formula  symmetry  theory  electron effective mass m* [mₑ]
rhombohedral perovskite HgTiO₃  R3̄c  r2SCAN meta-GGA  0.47
WMo2Te4Se2  P3m1  r2SCAN+rVV10  0.46
LaHoS₃  P2₁/m  r2SCAN meta-GGA  0.50
RbTlSbF₅  Cmcm  r2SCAN meta-GGA  0.90